First-principles data

crystal; space group; case; functional; remark; calculated band-gap energy [eV]
intermetallic MnFe2PtNi2 (110); P4mm, No. 99; 5.6 Å thick film; HSE06; not the ground state; 0.00
Ge; R-3m, No. 166; -; HSE06; doubtful; 0.00